Within MACE-MPA-0 (machine-learned potential), a neutral Cu vacancy in MgTiCu4 in F-43m (24-atom cell, from the pure elements) is found to have a defect formation enthalpy ΔHf of 1.13 eV.